At the r²SCAN+rVV10 level, SbTeF7 (P1) shows a density of 4.76 g/cm³, an energy above competing phases of 14 meV/atom and a cohesive energy of 3.64 eV/atom.

At the r²SCAN+rVV10 level, pyrite-type RhTe2 shows a mean surface energy of the equilibrium shape of 0.73 J/m², a share of the equilibrium shape on its main form of face of 53 %, a flatness of the equilibrium shape of 1, an elongation of the equilibrium shape of 1, a sphericity of the equilibrium shape of 0.93 and a formation energy of a 5 nm particle of -0.323 eV per atom.

At the r²SCAN level, Rh2Ag3Zn3 (Pmma) shows an energy of formation of -0.23 eV/atom.

At the r²SCAN level, Y2WC2Se2 (I4/mmm) shows a net moment of 0.00 μB/atom.